Calculations on Sc5B6C6 (space group P-31m) with DFT (PBE) yield an energy of formation of -0.53 eV per atom.
With DFT (r2SCAN), we obtain for hexagonal TiNbSn (space group #194) an energy of formation of -0.32 eV per atom.
With r²SCAN+rVV10, we obtain for CaBe2(BO3)2 (space group R-3) an energy of formation of -2.87 eV per atom.
Calculations on CaAl2ThO6 (space group Pmn21) with DFT (PBE) yield an energy of formation of -3.23 eV per atom.
Calculations on rhombohedral Ru4SbTe7 (space group #146) with vdW-DF-cx yield an energy of formation of -0.26 eV per atom.
With DFT (r2SCAN), we obtain for orthorhombic CaMnIrO6 (space group #43) an energy of formation of -1.76 eV per atom.
Calculations on tetragonal TaCo2IrH (space group #123) with DFT (r2SCAN) yield an energy of formation of -0.21 eV per atom.
Calculations on orthorhombic KLi2(OH)3 (space group #40) with r²SCAN+rVV10 yield an energy of formation of -1.62 eV per atom.
Calculations on CsNaAu2S2 (space group Cmme) with r²SCAN+rVV10 yield an energy of formation of -0.74 eV per atom.
With DFT (PBE), we obtain for hexagonal Ti2InB2 (space group #187) an energy of formation of -0.74 eV per atom.
Calculations on monoclinic Zn2SiS4 (space group #7) with DFT (PBE) yield an energy of formation of -0.72 eV per atom.
Calculations on orthorhombic Li2YGa (space group #51) with DFT (PBE) yield an energy of formation of -0.27 eV per atom.
With DFT (r2SCAN), we obtain for orthorhombic K2PtP2 (space group #63) an energy of formation of -0.39 eV per atom.
Calculations on Au(AsF6)F2 (space group P-1) with r²SCAN+D4 yield an energy of formation of -1.77 eV per atom.
In the lab, Sb2O3 (phase not stated) shows a formation enthalpy of -708.8 kJ/mol (298 K). Calculations on orthorhombic Sb2O3 (space group #36) with DFT (PBE) yield an energy of formation of -1.28 eV per atom.
With r²SCAN+rVV10, we obtain for tetragonal Ta3Nb2S2 (space group #139) an energy of formation of -0.69 eV per atom.
With DFT (r2SCAN), we obtain for tetragonal TlAuI2 (space group #141) an energy of formation of -0.32 eV per atom.
Calculations on rhombohedral Li2CrO3 (space group #167) with r²SCAN+U yield an energy of formation of -2.11 eV per atom.
Calculations on tau-boride Zr2Ni21B6 with DFT (r2SCAN) yield an energy of formation of -0.36 eV per atom.
With DFT (r2SCAN), we obtain for orthorhombic Na3NpO4 (space group #69) an energy of formation of -2.54 eV per atom.
Calculations on monoclinic Ca4NiO5 (space group #11) with r²SCAN+U yield an energy of formation of -2.83 eV per atom.
Calculations on tetragonal NaNiSe (space group #129) with r²SCAN+rVV10 yield an energy of formation of -0.60 eV per atom.
In experiments on CoF3 (R-3c), the formation enthalpy is -185 kcal/mol, or -2.01 eV/atom (298 K). With PBE+U, we obtain for monoclinic CoF3 (space group #15) an energy of formation of -2.15 eV per atom.
With DFT (r2SCAN), we obtain for tetragonal Ta2Ni9Zn (space group #139) an energy of formation of -0.30 eV per atom.
Calculations on NiCu2Al5 (space group R3m) with DFT (r2SCAN) yield an energy of formation of -0.36 eV per atom.
Calculations on Sc2TiBe3Si3 (space group P-62m) with DFT (r2SCAN) yield an energy of formation of -0.58 eV per atom.
Calculations on cubic TaCoGe (space group #216) with DFT (r2SCAN) yield an energy of formation of -0.47 eV per atom.
Calculations on tetragonal KCoO2 (space group #122) with hybrid DFT (HSE06) yield an energy of formation of -1.44 eV per atom.
As measured, AgInTe2 (I-42d) has a formation enthalpy of -123 kJ/mol. Calculations on AgInTe2 (space group P-3m1) with DFT (r2SCAN) yield an energy of formation of -0.22 eV per atom.
With DFT (r2SCAN), we obtain for tetragonal CeNiBC (space group #129) an energy of formation of -0.50 eV per atom.
With DFT (r2SCAN), we obtain for orthorhombic CeReC2 (space group #62) an energy of formation of -0.23 eV per atom.
With DFT (r2SCAN), we obtain for Ac2MgS4 (space group Fddd) an energy of formation of -2.16 eV per atom.